First-principles data

r2SCAN+U shifted to the HSE06 gap run on Rb7EuFe6O2(PO4)8 [P-1] finished: lowest photon energy with direct absorption coefficient α_dir ≥ 1 μm⁻¹ = 2.90 eV, computed optical absorption onset relative to Eg = 0.08 eV, lowest photon energy with direct absorption coefficient α_dir ≥ 10 μm⁻¹ = 5.19 eV, direct absorption coefficient at 589 nm = 0.00 per μm, limiting efficiency of a 0.5-micrometre-thick solar cell based on the direct absorption spectrum = 4.2 %
r²SCAN run on V3Se4 [P63/m] finished: nearest-neighbour bond length d(V–Se) = 2.52 Å
r²SCAN run on Na3Gd(CO3)3 [Ama2] finished: absolute difference between majority- and minority-spin VBM energies = 0.12 eV, fully spin-polarised energy range at the bottom of the conduction band = 1.09 eV
r²SCAN run on Ti2CrNiIr2Al2 [P-4m2] finished: mean Bader atomic volume of titanium = 9.1 Å3, mean Bader atomic volume of chromium = 12.8 Å3, mean Bader atomic volume of nickel = 14.2 Å3, mean Bader atomic volume of iridium = 26.4 Å3, mean Bader atomic volume of aluminum = 5.9 Å3
r²SCAN run on V3Mo2Fe [P4/mmm] finished: reflectance (λ = 450 nm) = 57 %, reflectance (λ = 550 nm) = 60 %, reflectance (λ = 633 nm) = 61 %, reflectance (λ = 650 nm) = 62 %
r²SCAN run on Fe7GaAl4 [P-3m1] finished: volume = 12.6 Å3/atom
r²SCAN run on Ca3CuGa3Si2 [P-62m] finished: ε2 at 0.5 eV excluding the intraband (Drude) term = 7.7, ε2 at 0.75 eV excluding the intraband (Drude) term = 11, ε2 at 1 eV excluding the intraband (Drude) term = 37, ε2 at 1.25 eV excluding the intraband (Drude) term = 38, ε2 at 1.5 eV excluding the intraband (Drude) term = 32, ε2 at 2 eV excluding the intraband (Drude) term = 39
r²SCAN run on MoCrRuPt [Pmmm] finished: N(EF) including spin-orbit coupling = 0.72 per eV per atom
r²SCAN run on Y12Co5Sb [Immm] finished: shortest Co–Co distance = 2.16 Å, nearest-neighbour bond length d(Y–Co) = 2.73 Å, nearest-neighbour bond length d(Y–Sb) = 3.43 Å
r2SCAN+rVV10 run on Rb2CdUSe4 [P2/m] finished: electron effective mass along the b axis = 2.9 m_e, me*[001] = 11 m_e
r2SCAN + SOC run on Ga3SiCN3 [Pm] finished: Eg (r2SCAN+SOC) = 3.04 eV
r²SCAN run on Ta4AuC2P [P-6m2] finished: bulk elastic modulus = 241 GPa
r²SCAN run on La2AgZn2 [P4/mbm] finished: per-atom electron population of the occupied La(5d) states = 2.6, occupied La 5d band center relative to the Fermi level = -1.54 eV, per-atom electron population of the occupied La(4f) states = 0.2, occupied La 4f band center relative to the Fermi level = -1.06 eV, per-atom electron population of the occupied Ag(4d) states = 9.8, occupied Ag 4d band center relative to the Fermi level = -4.76 eV
r²SCAN run on Ca2ScRh4As3 [P-4m2] (remark: metallic, and in good metals electrons carry most of the heat) finished: B/G = 2.73, P-wave velocity VP = 5.18 km/s, shear wave velocity = 2.57 km/s, average elastic wave velocity vm = 2.88 km/s, TD = 327 K, κph,min = 0.83 W/m·K
r2SCAN+rVV10 run on SrIrGe [P4/nmm] finished: per-atom electron population of the occupied Ir(5d) states = 8.2, occupied Ir 5d band center relative to the Fermi level = -3.04 eV, per-atom electron population of the occupied Ge(4s) states = 1.6, occupied Ge 4s band center relative to the Fermi level = -8.98 eV, per-atom electron population of the occupied Ge(4p) states = 3.2, occupied Ge 4p band center relative to the Fermi level = -3.42 eV
r²SCAN run on Zr6CuP2 [P-62m] finished: resistivity–mean free path product along the worst axis = 25.8 ×10⁻¹⁶ Ω m²
HSE06 run on Na3Hg2IrO6 [C2/m] finished: computed band gap Eg = 0.82 eV
r²SCAN run on MgNbRhIr [F-43m] finished: D(EF) = 0.81 per eV per atom
r²SCAN run on Mg3AgAu [C2/m] finished: D(EF) = 0.29 per eV per atom
r²SCAN run on Y4FeZn [C2/c] finished: modulus of rigidity (G) = 19.4 GPa, modulus of elasticity = 51.0 GPa, Poisson ratio = 0.32, crystal density = 5.05 g/cc, bulk modulus = 46.4 GPa, universal elastic anisotropy (AU) = 0.51
r²SCAN run on TiVGaN [P-3m1] finished: dip position in the reflection spectrum = 470 nm, R at the reflectance dip = 48 %
r²SCAN run on Sc4C2Bi [R-3m] finished: reflectance (λ = 450 nm) = 36 %, reflectance (λ = 550 nm) = 43 %, reflectance (λ = 633 nm) = 45 %, reflectance (λ = 650 nm) = 44 %
r²SCAN run on Sc2AgZn3 [Fmmm] finished: EFG tensor eigenvalue Vzz for Ag = 13.5 ×10²¹ V/m², asymmetry parameter η of the Ag EFG tensor = 0.02
r²SCAN run on Zn4Ta2O9 [P-3c1] finished: energy offset between the first and second valence bands = 0.00 eV